First-principles data

compound  space group  system  method  remark  result  experiment
hexagonal GaN  -  (10-10) biaxial strain, ε = +1%  r²SCAN  -  theoretical band gap 2.13 eV  unstrained GaN (wurtzite, P63mc): band gap = 3.42 eV (300 K)
CaTi2Ir2  I4/mmm  at a pressure of 7.5 GPa  r²SCAN  without LO-TO splitting  highest optical phonon frequency at Γ 325 cm^-1  -
HfRuFe4  F-43m  -  HSE  without LO-TO splitting  highest optical phonon frequency at Γ 397 cm^-1  -
YPdAs  F-43m  same cell size and shape as YPdSb  r²SCAN  without LO-TO splitting  highest optical phonon frequency at Γ 148 cm^-1  -
RuSF  P3m1  -  LDA  -  theoretical band gap 0.00 eV  -
Ga3Al4As7  I-4m2  -  r²SCAN  -  unit-cell edge length a 4.014 Å; c 39.68 Å; density 4.372 g/cm3; mean nearest-neighbour (NN) spacing 2.456 Å  -
AgRhS2  P-3m1  -  r²SCAN  -  directional harmonic mean hole mass ⟨1/m_h*⟩⁻¹ 0.384 m₀  -
MgZrAg  P4/nmm  -  r2SCAN+SOC  -  average DOS within approximately ±0.2 eV of the Fermi level 0.338 states/eV per atom  -
ordered GaAs0.4Sb0.6  R3m  -  HSE  -  average DOS within approximately ±0.2 eV of the Fermi level 0.014 states/eV per atom  -
CrNi5  P-62m  -  MEAM (force field)  -  min. optical phonon freq. at Γ (imag. as negative) 150.8 cm^-1  -
TaW2MoAs4  Amm2  -  PET-MAD-S 1.6 (machine-learned potential)  without LO-TO splitting  highest optical phonon frequency at Γ 277 cm^-1  -
AgTl3P2Se2  P-4m2  -  PET-OMAD-S (machine-learned potential)  -  min. optical phonon freq. at Γ (imag. as negative) 34.22 cm^-1; mean phonon thermal conductivity κ_ph at a temperature of 300 K 4.374 W/mK; κ_L (⊥ c, 300 K) 4.893 W/mK; κ_ph ∥ c at 300 K 3.337 W/mK; isotopically pure lattice thermal conductivity κ_pure at 300 K, averaged over x, y and z 4.402 W/mK  -
RbCd2BO3BrCl  R3  -  AM05  -  transverse sound velocity v_t of the polycrystalline aggregate 1.617 km s⁻¹; Θ_D (elastic) 180.5 K  -
Ta2CrMn2Re  C2/m  -  PET-OMat-S (machine-learned potential)  -  G_VRH 65.63 GPa; polycrystalline Young's modulus (Hill) 179.3 GPa; Poisson's ratio (Hill) 0.366; longitudinal sound speed in the polycrystalline material 4.745 km s⁻¹; transverse sound velocity v_t of the polycrystalline aggregate 2.181 km s⁻¹; Θ_D (elastic) 301.8 K  -
Ga6PAs4Sb  P3m1  -  PET-OMat-S (machine-learned potential)  -  atomic volume 24.3 Å³/atom  -
AlB2-type MnB2  -  [0001]–[11-20] shear strain: +3.38%  optB88-vdW  -  theoretical band gap 0.00 eV  unstrained MnB2 (P6/mmm): band gap = 0 eV (a metal, no gap)
CsLiZnSe2  I-4m2  -  HSE  doubtful: it includes the strain energy of another functional's geometry  ΔE_f -1.23 eV/atom  -
Ca3Tl3SeS2Cl3  Cm  uniaxial [100] strain of +1%  r2SCAN+rVV10  -  longest center-to-vertex distance in the Se coordination polyhedron 3.053 Å; mean transverse normal strain -0.294 %  -
ordered Ta4Al0.5Ga0.5Ge  P422  (001) biaxial strain, ε = +2.4%  r²SCAN  -  average DOS within approximately ±0.4 eV of the Fermi level 0.564 states/eV per atom; ΔE vs. the undeformed cell 23.08 meV per atom; average in-plane stress (σ_xx + σ_yy)/2 (tensile > 0) 8.924 GPa  -
RbCdLaF6  P312  -  TM  -  theoretical lowest direct band-gap energy E_dir 5.060 eV  -
TiW  Pmm2  -  PET-OMAD-S (machine-learned potential)  -  ΔE_f 0.03 eV/atom  -
MgZnO2  P-6m2  at 1.5 GPa  GW (G₀W₀@PBE)  -  theoretical band gap 3.04 eV  Mg0.5Zn0.5O (alloy): band gap = 4.5 eV (film)
Rb3OI  Pm-3m  -  LDA  -  min. optical phonon freq. at Γ (imag. as negative) 39.65 cm^-1  -
Cu2SiS2Se  Imm2  -  PET-OMAD-S (machine-learned potential)  without LO-TO splitting  highest optical phonon frequency at Γ 525 cm^-1  -